Computed values

r2SCAN+rVV10//rev-vdW-DF2 predicts that HCHO(a) → CH2(a) + O(a) on the Ru(10-11) facet (remark: not checked against measurements) has a reaction energy (each species adsorbed separately) of -0.97 eV.
rev-vdW-DF2//r2SCAN+rVV10 gives the reaction MoCl5 → MoCl4* + Cl* at a full inhibitor layer of C6H6 (bound by C6H6 → C6H5* + ½ H2; 2.6 per nm²), less one molecule per cell, on pristine Mo(110) (in-plane cell area 1.54 nm²) (remark: not checked against measurements) a reaction energy (from the separated reactants to the adsorbed products) of -5.83 eV.